[r2SCAN] magnesium monoxide, Sc_Mg–B_Mg complex, Cs-symmetric defect, net charge +2: interatomic distance d_B–O from the defect B, averaged over 3 adjacent O atoms = 1.407 Å, total spin magnetic moment = 0 Bohr magnetons